Simulation summary

tetragonal Al2Rh3Ta (P4/mmm, #123) by r2SCAN => ħω_ph at 50% of cumulative ρ(77 K) 11 meV
orthorhombic WTa (Imma, #74) by PBEsol + SOC => ħω_ph at 50% of cumulative ρ(77 K) 17 meV